First-principles data

Formula  Space group  Case  Theory  Remark  Result
C₁₈H₈B₂N₄O₄  P1̄  at 3 GPa  optB86b-vdW  doubtful  hole effective mass (harmonic mean over directions) 0.877 m_0
LaCN₂Cl  P2₁/m  -3.6% biaxial strain parallel to (001)  revTPSS  doubtful  hole effective mass (harmonic mean over directions) 1.726 m_0
NaBiHf₂O₆  C2/m  -  mBJ  -  hole effective mass (harmonic mean over directions) 1.880 m_0
NaAl₂S₃I  Cm  at the lattice parameters of AgAl₂S₃I  PBEsol  doubtful  hole effective mass (harmonic mean over directions) 0.762 m_0
SbGaO₃  Cm  -  OFR2  -  hole effective mass (harmonic mean over directions) 1.400 m_0
B₈P₆SbAs  Amm2  under uniaxial strain of -3.6% in the [001] direction, other dimensions fixed  r2SCAN  -  hole effective mass (harmonic mean over directions) 0.323 m_0; E(ε) − E(0) 17.22 meV/atom; uniaxial normal stress (compression negative) -12.16 GPa
CsCl-type SrTe  Pm-3m  at 3 GPa  rMGGAC  -  hole effective mass (harmonic mean over directions) 0.287 m_0; median photon energy of the optical transitions 5.498 eV
CsRb2Ag3As2  R-3m  -4.5% biaxial strain in the (0001) plane  TASK  -  hole effective mass (harmonic mean over directions) 0.618 m_0
C6H8N10O10  P-1  at 6 GPa  HISS  doubtful  hole effective mass (harmonic mean over directions) 2.016 m_0
AgScSe₂  P3m1  -  PBEsol+U  -  hole effective mass (harmonic mean over directions) 0.305 m_0
C₁₄H₂₄Sn₂  C2/m  -  r²SCAN+D3(BJ)-ATM+SOC  doubtful  hole effective mass (harmonic mean over directions) 2.750 m_0
C2H6Cd  P21/c  at 2 GPa  r²SCAN+D3(BJ)  -  hole effective mass (harmonic mean over directions) 1.695 m_0